ordered W0.75Mo0.25 in I4/mmm, neutral W monovacancy (site 3 of 3), 32-atom cell
functional: MGGAC
density of states within about 0.4 eV of the Fermi level: 0.486 states/eV per atom